## Sb<sub>2</sub>Se<sub>2</sub>S in R-3m
r2SCAN+D4 results
density: 5.46 g/cm³
energy above competing phases: 25 meV/atom

## Mn<sub>3</sub>InAl<sub>5</sub> in Cmcm
r2SCAN meta-GGA results
largest atomic moment: 3.21 μB
magnetisation: 0.00 T
size of the spin polarisation at Fermi level: 0.00 %
lead of parallel spins over the best other order: -70 meV per magnetic atom

## Sc<sub>2</sub>Br<sub>3</sub> in C2/m
r2SCAN meta-GGA results
bulk modulus: 12 GPa

## ZrTa<sub>2</sub>Zn in P4mm
r2SCAN meta-GGA results
net magnetic moment: 0.00 μB per atom

## Mn<sub>3</sub>Pt in P6<sub>3</sub>/mmc, u: 4.2, j: 0.55, double counting: fixed, bands: r2scan, kelvin: 600
r2SCAN+DMFT at 600 K with U = 4.2 eV, J = 0.55 eV and a fixed double counting results
magnetic ions' share of the states at the poorer edge of the gap by DMFT, taken as 0 if there is no gap or a wide band sets it: 0.00 %

## Co<sub>2</sub>NiGa<sub>2</sub> in I4/mmm
r2SCAN+rVV10 results
density: 8.96 g/cm³
energy above competing phases: 59 meV/atom
cohesive energy: 4.39 eV/atom
states at Fermi level: 0.74 per eV per atom

## TlInO<sub>2</sub>(OH)<sub>2</sub> in Pm
HSE06 hybrid DFT results
calculated band gap: 2.20 eV

## Mg3IrO5 in C2/m
r2SCAN meta-GGA results
formation energy: -2.17 eV per atom

## LiZn<sub>2</sub>ScS<sub>4</sub> in R-3m
r2SCAN meta-GGA results
net magnetic moment: 0.00 μB per atom

## CrThS<sub>3</sub> in Pnma
r2SCAN+rVV10 results
bulk modulus: 83 GPa

## Mn<sub>2</sub>TiTe<sub>4</sub> in Cmmm
r2SCAN meta-GGA results
net magnetic moment: 0.00 μB per atom

## Zr<sub>2</sub>MoO<sub>7</sub> in P2<sub>1</sub>/c
r2SCAN+rVV10 results
formation energy: -3.07 eV per atom